MgBaO2 (P3121) by diffusion Monte Carlo on cohesion (with LDA's fixed nodes, against r2SCAN) -> DMC correction to the cohesive energy -0.05 eV atom⁻¹
Al2CS (R-3m) by diffusion Monte Carlo on cohesion (with LDA's fixed nodes, against r2SCAN) -> DMC correction to the cohesive energy 0.01 eV atom⁻¹
CaMg2P2 (P-3m1) by diffusion Monte Carlo on cohesion (with LDA's fixed nodes, against r2SCAN+rVV10) -> DMC correction to the cohesive energy -0.27 eV atom⁻¹
KI (Fm-3m) by diffusion Monte Carlo on cohesion (with LDA's fixed nodes, against r2SCAN+rVV10) -> DMC correction to the cohesive energy 0.00 eV atom⁻¹
Mg2BaN2 (P-3m1) by diffusion Monte Carlo on cohesion (with LDA's fixed nodes, against r2SCAN+rVV10) -> DMC correction to the cohesive energy -0.24 eV atom⁻¹
paratellurite (tellurium(IV) oxide) by diffusion Monte Carlo on cohesion (with LDA's fixed nodes, against r2SCAN+rVV10) -> DMC correction to the cohesive energy -0.35 eV atom⁻¹
Be2MgTe3 (Cc) by diffusion Monte Carlo on cohesion (with LDA's fixed nodes, against r2SCAN+rVV10) -> DMC correction to the cohesive energy -0.20 eV atom⁻¹
RbNa2YI6 (R3) by diffusion Monte Carlo on cohesion (with LDA's fixed nodes, against r2SCAN+rVV10) -> DMC correction to the cohesive energy -0.03 eV atom⁻¹
urea (CH4ON2) (P-421m) by diffusion Monte Carlo on cohesion (with LDA's fixed nodes, against r2SCAN+rVV10) -> DMC correction to the cohesive energy -0.03 eV atom⁻¹
zinc-blende magnesium selenide (F-43m) by diffusion Monte Carlo on cohesion (with LDA's fixed nodes, against r2SCAN) -> DMC correction to the cohesive energy -0.04 eV atom⁻¹
Na3YBr6 (P21/c) by diffusion Monte Carlo on cohesion (with LDA's fixed nodes, against r2SCAN) -> DMC correction to the cohesive energy 0.11 eV atom⁻¹
Ca2P2Se6 (P21/c) by diffusion Monte Carlo on cohesion (with LDA's fixed nodes, against r2SCAN) -> DMC correction to the cohesive energy -0.04 eV atom⁻¹
BrOF8P (Pna21) by diffusion Monte Carlo on cohesion (with LDA's fixed nodes, against r2SCAN+rVV10) -> DMC correction to the cohesive energy -0.23 eV atom⁻¹
KRbSiO3 (C2/m) by diffusion Monte Carlo on cohesion (with LDA's fixed nodes, against r2SCAN) -> DMC correction to the cohesive energy -0.03 eV atom⁻¹
BeAl2SiN4 (Pmn21) by diffusion Monte Carlo on cohesion (with LDA's fixed nodes, against r2SCAN) -> DMC correction to the cohesive energy -0.02 eV atom⁻¹
AlN (aluminium nitride) by diffusion Monte Carlo on cohesion (with LDA's fixed nodes, against r2SCAN+rVV10) -> DMC correction to the cohesive energy -0.15 eV atom⁻¹